Crystal	Symmetry	System	Method	Remark	Result	measured
Ti5Si3B	P63/mcm	spin-orbit: if heavy	phonons alone in r2SCAN, at 300 K	-	phonon-limited resistivity at 300 K 78.93 μΩ cm; mean free path of electrons at 300 K 2.2 nm	-
RaZrSe₃	No. 194	-	r2SCAN+rVV10	-	calculated band gap 0.00 eV	-
Na4Li2GeSbS2	I4/mmm	-	vdW-DF3-opt2	-	magnetic moment 0.00 μB per atom	-
TaGeSb	P4/nmm	-	DFT-PBEsol	-	volume 18.7 Å³ per atom	-
Ac₅Pb₃Ge(10-12) slab	No. 193	-	DFT-r2SCAN	perhaps lowered by a distortion	surface energy 0.72 J/m²	-
YTiO₃	No. 29	-	r2SCAN+U	-	shear modulus 76 GPa; Young's modulus 187 GPa	-
3R-CuAlO₂	-	temperature: 300	DFT-HSE06	-	lattice thermal conductivity along c at 300 K by the Boltzmann equation in HSE06 76.04 W/(m K)	thermal conductivity 3.5 W/(m K) (delafossite, 298 K)
scheelite SrWO4	I41/a	-	DFT-HSE06	-	calculated least direct gap 6.07 eV; calculated band gap with spin-orbit coupling 6.03 eV	-